Calculated properties

gaseous OsMe⁻, triplet, anion of: methylosmium
functional: B2GP-PLYP-D3(BJ)//ωB97X-D3(BJ)
remark: the singlet is spin-contaminated, so the true gap is probably about twice this; a ground state's spin is unsure; spin-contaminated
singlet–triplet splitting ΔEST (singlet minus triplet, no ZPE): 0.36 eV

gaseous IrBr(CO), name: bromo(carbonyl)iridium
functional: B2GP-PLYP-D3(BJ)//ωB97X-D3(BJ)
remark: the singlet is spin-contaminated, so the true gap is probably about twice this
singlet–triplet splitting ΔEST (singlet minus triplet, no ZPE): 0.26 eV

gaseous IrCl2Br, name: bromodichloroiridium
functional: B2GP-PLYP-D3(BJ)//ωB97X-D3(BJ)
singlet–triplet splitting ΔEST (singlet minus triplet, no ZPE): 0.24 eV
electronic energy difference E(quintet) − E(triplet): 0.52 eV

gaseous NiH(acac), name: (acetylacetonato)hydridonickel
functional: B2GP-PLYP-D3(BJ)//ωB97X-D3(BJ)
remark: the singlet is spin-contaminated, so the true gap may differ much
singlet–triplet splitting ΔEST (singlet minus triplet, no ZPE): 0.45 eV

gaseous AuCl2⁺, triplet, cation of: gold dichloride
functional: ωB97M-V//ωB97X-D3(BJ)
remark: the singlet is spin-contaminated, so the true gap is probably about twice this; a ground state's spin is unsure
singlet–triplet splitting ΔEST (singlet minus triplet, no ZPE): 0.06 eV

gaseous MoCl2(CO)2, name: dicarbonyldichloromolybdenum
functional: r2SCAN-D4//ωB97X-D3(BJ)
remark: the singlet is spin-contaminated, so the true gap is probably about twice this
singlet–triplet splitting ΔEST (singlet minus triplet, no ZPE): 0.20 eV

gaseous RhF(NH2)⁻, triplet, anion of: amidofluororhodium
functional: PBE0-D3(BJ)//ωB97X-D3(BJ)
remark: the singlet is spin-contaminated, so the true gap is probably about twice this
singlet–triplet splitting ΔEST (singlet minus triplet, no ZPE): 0.25 eV

gaseous IrCp, name: (cyclopentadienyl)iridium
functional: r2SCAN-D4//ωB97X-D3(BJ)
remark: the singlet is spin-contaminated, so the true gap is probably about twice this
singlet–triplet splitting ΔEST (singlet minus triplet, no ZPE): 0.33 eV

gaseous Ti(NEtMe)⁻, triplet, anion of: (ethylmethylamido)titanium
functional: B2GP-PLYP-D3(BJ)//ωB97X-D3(BJ)
remark: the singlet is spin-contaminated, so the true gap is probably about twice this
singlet–triplet splitting ΔEST (singlet minus triplet, no ZPE): 0.50 eV

gaseous NbOF, name: fluorooxoniobium
functional: ωB97M-V//ωB97X-D3(BJ)
remark: the singlet is spin-contaminated, so the true gap is probably about twice this
singlet–triplet splitting ΔEST (singlet minus triplet, no ZPE): 0.26 eV

gaseous RhClBr⁻, triplet, anion of: bromochlororhodium
functional: B2GP-PLYP-D3(BJ)//ωB97X-D3(BJ)
remark: the singlet is spin-contaminated, so the true gap is probably about twice this
singlet–triplet splitting ΔEST (singlet minus triplet, no ZPE): 0.47 eV

gaseous PtBr2, name: platinum dibromide
functional: PBE0-D3(BJ)//ωB97X-D3(BJ)
remark: the singlet is spin-contaminated, so the true gap is probably about twice this
singlet–triplet splitting ΔEST (singlet minus triplet, no ZPE): 0.24 eV

gaseous RhO(OH), name: hydroxooxorhodium
functional: B2GP-PLYP-D3(BJ)//ωB97X-D3(BJ)
remark: the singlet is spin-contaminated, so the true gap is probably about twice this
singlet–triplet splitting ΔEST (singlet minus triplet, no ZPE): 0.33 eV

gaseous Ir(C5Me5), name: (pentamethylcyclopentadienyl)iridium
functional: PBE0-D3(BJ)//ωB97X-D3(BJ)
remark: a ground state's spin is unsure
singlet–triplet splitting ΔEST (singlet minus triplet, no ZPE): 0.12 eV

gaseous IrCp(NCMe), name: (acetonitrile)(cyclopentadienyl)iridium
functional: PBE0-D3(BJ)//ωB97X-D3(BJ)
remark: the singlet is spin-contaminated, so the true gap is probably about twice this
singlet–triplet splitting ΔEST (singlet minus triplet, no ZPE): 0.23 eV

gaseous RuHCl2⁺, triplet, cation of: dichlorohydridoruthenium
functional: ωB97M-V//ωB97X-D3(BJ)
remark: the singlet is spin-contaminated, so the true gap is probably about twice this
singlet–triplet splitting ΔEST (singlet minus triplet, no ZPE): 0.28 eV